| Compound | Space group | Theory | Formation energy [eV per atom] |
|---|---|---|---|
| KInCu2O4 | Amm2 | DFT (LDA) | -1.02 |
| CdHgAsF | P-6m2, No. 187 | PBE+D3(BJ) | -0.62 |